Calculated properties

Task: estimate the r2SCAN result for thallium phosphide [P2<sub>1</sub>2<sub>1</sub>2<sub>1</sub>].
Answer: net magnetization 0.00 μ_B/atom